Calculations on the (100) surface plane of CsH₄KPd (I4̄m2, no. 119) (15.2 Å film) with HSE06 hybrid DFT yield a film thickness (nucleus to nucleus) of 13.94 Å and a separation of the closest pair of atoms of 1.628 Å.